First-principles data

[HSE06] ordered Cs0.5Na0.5Br (No. 166), P = 3 GPa: calculated band gap = 5.4 eV
[HSE06] K2Se2Zn (No. 72): atomic volume = 30 Å³/atom
[WC] ordered Cs0.5Rb0.5SnBr3 (No. 155): hole effective mass (harmonic mean over directions) = 0.101 m_0
[r2SCAN] Ti2CuAg3 (P-6m2), +1.5% biaxial strain in the (11-20) plane: near-Fermi-level density of states (DOS, window half-width ≈ 0.2 eV) = 0.719 states/eV per atom, strain energy = 4.280 meV per atom, mean biaxial stress (tension positive) = 2.739 GPa
[HSE06] ordered SrSi1.5Ge0.5 (No. 25): formation enthalpy = -0.3 eV atom⁻¹
[PBEsol] Co2MoTa (No. 47): formation enthalpy = -0.1 eV atom⁻¹
[PBEsol] Ca8AgPd3 (P422): atomic volume = 27 Å³/atom
[r2SCAN] ordered In0.75Ga0.25P0.5Sb0.5 (No. 12): formation enthalpy = 0.0 eV atom⁻¹